Zr2TiSnTe8 (P2/m), two-dimensional crystal, 2 layers
functional: HSE06+D3(BJ)
calculated band gap: 0.00 eV